CdCoO₃ (P4/mmm) (at a pressure of 8 GPa) was studied in PET-OMat-S (machine-learned potential), where its volume equals 10.3 Å³/atom.

Within MACE-MPA-0 (machine-learned potential), Na₂AlBZrO₆ (R3m) is found to have a volume of 13.0 Å³/atom.

Within DFT-LDA, ordered Cd₀.₅Hg₀.₅S₀.₅Se₀.₅ (P3m1) (under biaxial strain of -1% in the (0001) plane) is found to have an energy relative to the unstrained cell of 1.560 meV/atom and a mean in-plane stress, positive in tension of -0.944 GPa.

Within r2SCAN+rVV10, KLaSn₂O₆ (P4/mmm) (under biaxial strain of +1% in the (110) plane) is found to have an energy relative to the unstrained cell of 2.723 meV/atom and a mean in-plane stress, positive in tension of 3.238 GPa.

Within GFN1-xTB (tight binding), SnSi₅ (P3m1) (under biaxial strain of +1% in the (0001) plane) is found to have an energy relative to the unstrained cell of 2.122 meV/atom and a mean in-plane stress, positive in tension of 1.453 GPa.

Within GGA-PBEsol, AgInTe₂ (R3m) is found to have a density of states within about 0.2 eV of the Fermi level of 0.183 states/eV per atom.

Within r²SCAN, BaPbSn₂O₆ (P4/mmm) (+0.5% uniaxial deformation along [001]) is found to have an energy relative to the unstrained cell of 0.219 meV/atom and a uniaxial stress, positive in tension of 1.243 GPa.

smithsonite (ZnCO₃) was studied in GLLB-SC, where its mean electron effective mass equals 0.71 m_e.